DFT-PBE gives CsK2RbI2Br2 [I-4m2, tetragonal] an enthalpy of formation of -1.7 eV atom⁻¹. DFT-PBE predicts that Ga5SbP3As [P1] has a volume per atom of 23 Å3/atom. DFT (LDA) gives the (010) surface of MgSiP2 [Pna21] (12.1 Å film) an electron affinity (EA) of 4.0 eV. DFT-PBEsol predicts that the (001) surface of Si [C2/m] (11.1 Å film, hydrogen-capped) has an electron affinity (EA) of 3.8 eV. DFT-PBE predicts that a V_Si^{×} center in SnPb2SiGe4 [Amm2, orthorhombic] (32-atom cell) has a density of electronic states g(E) within roughly 0.4 eV on either side of the Fermi level of 0.378 states/eV per atom. HSE06@PBE predicts that the (100) orthorhombic CaH2 surface (14.8 Å film) has a VBM depth below vacuum of 5.9 eV. DFT (LDA) predicts that the (110) intermetallic Li2RhGa surface [F-43m, cubic] (8.4 Å film) (remark: doubtful: it includes the strain energy of another functional's geometry) has a specific surface energy of 1.3 J m-2. DFT-PBE predicts that the (100) Ti2SiGe surface [C2/m, monoclinic] (6.5 Å film) has a vacuum work function of 3.6 eV. DFT-PBE gives the (10-10) anti-CdI2-type Ta2C surface (13.5 Å film) a mean nearest-neighbour (NN) spacing of 2.168 Å, a vertical distance between the film's topmost and bottommost nuclei of 12.17 Å and a shortest interatomic contact of 2.104 Å. DFT-PBE gives the (001) BiSeCl surface [Pnma, orthorhombic] (11.7 Å film) a VBM depth below vacuum of 6.1 eV. DFT-PBEsol gives the (001) TaGeSi surface [C2, monoclinic] (6.7 Å film) a mean nearest-neighbour (NN) spacing of 2.609 Å, a vertical distance between the film's topmost and bottommost nuclei of 4.885 Å and a shortest interatomic contact of 2.554 Å. WC gives a (11-20)-oriented surface of indium gallium carbide (InGa3C3) [P-6m2, hexagonal] (3.4 Å film) (remark: doubtful: it includes the strain energy of another functional's geometry) a specific surface energy of 1.2 J m-2. PET-OMAD-S+D3(BJ) (machine-learned potential) predicts that the (11-20) In5As4Sb surface [R3m, rhombohedral] (4.4 Å film) has a specific surface energy of 0.6 J m-2. DFT-PBE gives Al substituting for Ge (site 1 of 2) in Ge2STe [Cm] (1 in 18) a computed HOMO-LUMO gap of 0.000 eV. PBE+D3(BJ) gives a neutral Sb vacancy (site 4 of 4) in Sb4SeS5 [P1] (30-atom cell) a computed largest gap near E_F of 0.274 eV and a computed HOMO-LUMO gap of 0.000 eV. DFT-PBE gives SiSn [R3m, rhombohedral] (remark: doubtful) a density of electronic states g(E) within roughly 0.4 eV on either side of the Fermi level of 0.111 states/eV per atom. DFT-PBE gives the (10-11) surface of hexagonal GeSb2Te4 [R-3m] (3.7 Å film) a mean nearest-neighbour (NN) spacing of 2.918 Å, a vertical distance between the film's topmost and bottommost nuclei of 3.944 Å and a shortest interatomic contact of 2.875 Å. hybrid DFT (HSE06) gives aluminum indium gallium phosphide (AlIn2GaP4) [P-42m, tetragonal] a computed E_g of 2.1 eV. When Al0.25Ga0.25In0.5P (alloy, F-43m) is measured, the band gap is 2.25 eV (disordered alloy, at direct-indirect crossover composition). MACE-MPA-0+D3(BJ) (machine-learned potential) gives magnesium cadmium oxide (MgCd3O4) [Pm, monoclinic] an enthalpy of formation of -1.5 eV atom⁻¹. r²SCAN+D3(BJ) predicts that the (100) SrBiO2Cl surface [Cmcm, orthorhombic] (11.4 Å film) (remark: doubtful: it includes the strain energy of another functional's geometry) has a specific surface energy of 1.1 J m-2. DFT-PBEsol predicts that TiTaSi4 [F222] has an enthalpy of formation of -0.6 eV atom⁻¹. MACE-MPA-0 (machine-learned potential) predicts that scandium aluminum nitride (ScAlN2) [P3m1, trigonal] has an enthalpy of formation of -1.5 eV atom⁻¹. DFT-PBEsol gives the (100) surface of LaPt2GeSi [P4/nmm] (4.4 Å film) (remark: doubtful: it includes the strain energy of another functional's geometry) a specific surface energy of 1.4 J m-2. rSCAN gives a neutral W-on-Mo antisite (site 2 of 2) in W2Mo2SSe7 [P3m1] (36-atom cell, from the pure elements) (remark: doubtful: it includes the strain energy of another functional's geometry) an E_form of 0.4 eV. DFT-PBE predicts that the (001) SOD-MgO surface (9.4 Å film) has a specific surface energy of 2.2 J m-2. When MgO (Fm-3m) is measured, the surface energy is 1.2 J/m² ((001) face, extrapolated to 0 K, cleavage or contact angle). PBE+D3(BJ) gives Ge substituting for Ga (next to 4 As) in InGaPAs [P3m1] (1 in 9) (remark: doubtful) a total magnetic moment per cell of 0.256 μB and a highest spin moment of any atom of 0.027 μB. TPSS gives a Ge_Al center in intermetallic Zr6AlSn [Pm-3, cubic] (1 in 4) a density of electronic states g(E) within roughly 0.4 eV on either side of the Fermi level of 1.230 states/eV per atom. DFT-PBEsol predicts that intermetallic SrSn2Pb [P4/mmm, tetragonal] (remark: doubtful) has a density of electronic states g(E) within roughly 0.4 eV on either side of the Fermi level of 0.490 states/eV per atom. DFT (LDA) predicts that InLiO [P4/mmm] has a density of electronic states g(E) within roughly 0.2 eV on either side of the Fermi level of 0.146 states/eV per atom. PET-OMat-S (machine-learned potential) predicts that a Pd_Fe^{×} center (site 2 of 2) in intermetallic Fe6PtPd [P4/mmm, tetragonal] (32-atom cell, from the pure elements) has an E_form of -0.3 eV. rev-vdW-DF2 predicts that GeBiSbTe4 [R3m, rhombohedral] has a lattice parameter along the a axis of 4.326 Å, a lattice constant c of 41.17 Å, a theoretical density of 6.823 g/cm³, a mean nearest-neighbour (NN) spacing of 3.030 Å and an average spacing between neighboring layers of 13.72 Å. PET-OMAD-S (machine-learned potential) gives zinc cadmium phosphide (ZnCd3P8) [C222, orthorhombic] a volume per atom of 21 Å3/atom.